When a surface Al atom (bonded to 5 O, and to O of the adsorbate; 0.9 Å below the adsorbate-free surface's top heavy atom) beside intact adsorbed acetylacetone (enol) on bare amorphous Al2O3 substrate (coverage 0.90 per nm²) is calculated with HSE06 ΔSCF on r²SCAN+rVV10 geometries (remark: one small patch, and a learned potential made the glass; at best metastable, as a reacted form is lower), the Al 2p3/2 relative binding energy (substrate line set to zero) is 0.24 eV.